At the PET-OMat-S (machine-learned potential) level, In2Ga2AlAs5 in R3m (remark: without LO-TO splitting) shows a top optical phonon of 348 cm-1.
At the PBEsol level, KScTi2O6 in I-42m shows a lattice constant a of 5.282 Å, a lattice constant c of 7.787 Å, a density of 4.216 g/cm³ and a mean distance to the nearest neighbour of 2.038 Å.
At the PW91 level, a sheet of InAsSTe2 (remark: doubtful) shows an electron affinity of 5.64 eV.
According to MACE-MPA-0 (machine-learned potential), Ta2NbTi2C5 in R3m (biaxial ε∥ = -0.5%, (10-10) plane) has an energy relative to the unstrained cell of 1.089 meV/atom and a mean in-plane stress, positive in tension of -3.247 GPa.
According to PET-OMat-S (machine-learned potential), ZrHfN2 in P4/mmm (remark: without LO-TO splitting) has a top optical phonon of 486 cm-1.
According to PBEsol, BiLa2MgO6 in R-3 (at 4 GPa) has a density of states within about 0.2 eV of the Fermi level of 0.438 states/eV per atom.
At the LDA level, ordered Hf0.8Zr0.2N in R-3m shows a density of states within about 0.2 eV of the Fermi level of 0.328 states/eV per atom.
According to TPSS, CuPt-ordered In0.5Ga0.5P in R3m has a volume of 23.4 Å³/atom.